{"formula": "tetragonal CaZnF₄", "sg": "I4₁/amd", "xc": "r²SCAN", "strongest infrared line [cm-1]": 437, "strongest infrared line's intensity [km/mol]": 502, "total infrared intensity [km/mol]": 1396, "highest polar longitudinal frequency [cm-1]": 583}
{"formula": "orthorhombic lithium chromate(V)", "sg": "P2₁2₁2₁", "xc": "r²SCAN+U and HSE06", "strongest infrared line [cm-1]": 775, "strongest infrared line's intensity [km/mol]": 600, "total infrared intensity [km/mol]": 4877, "highest polar longitudinal frequency [cm-1]": 937}
{"formula": "half-Heusler titanium cobalt antimonide", "sg": "F4̄3m", "xc": "r²SCAN", "strongest infrared line [cm-1]": 261, "strongest infrared line's intensity [km/mol]": 2142, "total infrared intensity [km/mol]": 2210, "highest polar longitudinal frequency [cm-1]": 329}
{"formula": "hexagonal Mo₃Te₂Se₄", "sg": "P6̄m2", "xc": "r²SCAN+rVV10 and r²SCAN", "strongest infrared line [cm-1]": 242, "strongest infrared line's intensity [km/mol]": 295, "total infrared intensity [km/mol]": 475, "highest polar longitudinal frequency [cm-1]": 347}